Computed values

## Na$_{4}$MgZnCl$_{4}$Br$_{4}$ [Immm, orthorhombic]
DD-r2SCANH results
theoretical bandgap: 6.49 eV

## Fe$_{6}$In$_{2}$Sn$_{3}$Pb [Imm2, orthorhombic]
HSE06 results
remark: not the ground state
theoretical bandgap: 0.00 eV

## In$_{2}$GaSb$_{3}$ [P$\bar{4}$m2, tetragonal]
r2SCAN+rVV10 results
remark: doubtful: so small a gap may close between the k-points
theoretical bandgap: 0.07 eV

## CoNi$_{5}$ [P$\bar{6}$m2, hexagonal]
PBEsol+DMFT results
theoretical bandgap: 0.00 eV

## (010) VMo$_{4}$ surface [C2/m, monoclinic], thickness t = 4.4 Å
HSE06 results
theoretical bandgap: 0.00 eV

## (100) ScRuCoP$_{2}$ surface [I$\bar{4}$m2, tetragonal], thickness t = 3.8 Å
HSE06 results
theoretical bandgap: 0.00 eV

## Au$_{6}$InBi$_{5}$ [R32, rhombohedral]
HSE06 results
theoretical bandgap: 0.00 eV

## (001) FeZn$_{2}$ surface [I4$_{1}$/amd, tetragonal], thickness t = 21.8 Å
BEEF-vdW results
theoretical bandgap: 0.00 eV

## LaScNi2Si2, (11-20) film, about 8 Å thick (on the ordered crystal's own axes), with Lu for the outermost La
HSE06 results
theoretical bandgap: 0.00 eV

## ScPtAl [Pnma], (001) surface, 11.3 Å film
optPBE-vdW results
theoretical bandgap: 0.00 eV

## BaAuO2 [R-3m]
r2SCAN+D4 results
theoretical bandgap: 0.00 eV

## (110) ordered Mg$_{0.5}$Zn$_{0.5}$La surface [Fm$\bar{3}$m, cubic], thickness t = 5.4 Å
HSE06 results
theoretical bandgap: 0.00 eV

## (110) TaW surface [Fd$\bar{3}$m, cubic], thickness t = 9.1 Å
r2SCAN results
theoretical bandgap: 0.00 eV

## (001) Nb$_{6}$Mo$_{5}$Pt surface [Immm, orthorhombic], thickness t = 13.5 Å
HSE06 results
theoretical bandgap: 0.00 eV

## (110) Hf$_{4}$MoPd$_{3}$ surface [P4/mmm, tetragonal], thickness t = 6.9 Å
HSE12s results
theoretical bandgap: 0.00 eV

## (11$\bar{2}$0) In$_{3}$Ga$_{2}$P$_{2}$Sb$_{3}$ surface [R3m, rhombohedral], thickness t = 8.6 Å
HSE06 results
theoretical bandgap: 1.44 eV